Simulation summary

PBEsol gives hafnium(IV) oxide (HfO2) in P4_2/nmc (biaxially strained by +1.5% in the (001) plane) a static ε_r of 134.1. Experimentally, unstrained HfO2 (phase not stated) has a static permittivity of 21 (approximate value).